Computed values

When Mn2Mg2S3Se in R3m, #160 is calculated with DFT-HSE06 (remark: not the ground state), the cell volume per atom is 23.6 A^3/atom. We ran DFT-r2SCAN on ordered Sn0.5Ge0.5Te2 in P-42c, #112 (remark: doubtful: it relaxed to a cell whose proportions differ from the given one's by over 8%) and found that its cell volume per atom is 37.5 A^3/atom.